Simulation summary

| Crystal | Space group | Method | Remark | Result |
|---|---|---|---|---|
| MgSn5 | #189 | DFT-PBEsol | - | electronic density of states near the Fermi level (within about 0.2 eV) 0.519 states/eV per atom; orientationally averaged unscreened plasma frequency 7.837 eV; intraband plasma frequency ω_p (E ∥ ab) 7.960 eV; Drude ħω_p (c-axis component) 7.584 eV; directionally averaged resistivity–mean free path product 8.820 10⁻¹⁶ Ω m²; (ρλ)_ab 8.668 10⁻¹⁶ Ω m² |
| TiCuZnIn | #47 | DFT-PBEsol | - | electronic density of states near the Fermi level (within about 0.2 eV) 0.794 states/eV per atom; average band velocity magnitude at E_F 3.314 10⁵ m/s; Hill-averaged shear modulus G_H 51.71 GPa; VRH-averaged elastic modulus E 135.0 GPa; Poisson's ratio from the Hill-averaged bulk and shear moduli 0.305; polycrystalline P-wave velocity 4.875 km s⁻¹ |
| Ba2CaTaS6 | C2/m | OFR2 | - | electronic density of states near the Fermi level (within about 0.2 eV) 0.726 states/eV per atom |
| CdBi4Sb4Se | #160 | DFT-PBEsol | doubtful: it relaxed to a cell whose proportions differ from the given one's by over 8% | electronic density of states near the Fermi level (within about 0.2 eV) 0.229 states/eV per atom |